DFT results

When Li$_{6}$Mg$_{2}$SnSe$_{6}$ (R-3) is calculated with r2SCAN, the G-modulus is 27 GPa and the Young modulus is 68 GPa.
When LuBeCrO4 (Pnma) is calculated with r2SCAN, the G-modulus is 68 GPa and the Young modulus is 180 GPa.
When YGeSi (Cmcm) is calculated with r2SCAN, the G-modulus is 54 GPa and the Young modulus is 132 GPa.
We ran r2SCAN on Ga$_{4}$OSe$_{4}$ (P-3m1) and found that its G-modulus is 14 GPa and its Young modulus is 36 GPa.
We ran r2SCAN on Y$_{2}$AlTe$_{2}$Cl$_{5}$ (C2/m) and found that its G-modulus is 5 GPa and its Young modulus is 12 GPa.
We ran r2SCAN on Ca$_{2}$AuP (Fm-3m) and found that its G-modulus is 33 GPa and its Young modulus is 84 GPa.
We ran r2SCAN on Y$_{3}$AlO (Pm-3m) and found that its G-modulus is 54 GPa and its Young modulus is 136 GPa.
We ran r2SCAN on NaLiCl$_{2}$ (P3m1) and found that its G-modulus is 8 GPa and its Young modulus is 21 GPa.
When YAsO3 (P21/c) is calculated with r2SCAN+rVV10, the G-modulus is 55 GPa and the Young modulus is 140 GPa.
When Cu$_{3}$Ta$_{7}$O$_{19}$ (P-1) is calculated with r2SCAN+U, the G-modulus is 77 GPa and the Young modulus is 208 GPa.
When Li$_{10}$Bi$_{4}$Te$_{3}$ (P4/mmm) is calculated with r2SCAN+rVV10, the G-modulus is 14 GPa and the Young modulus is 36 GPa.
When BAsO$_{3}$ (Cc) is calculated with r2SCAN, the G-modulus is 14 GPa and the Young modulus is 34 GPa.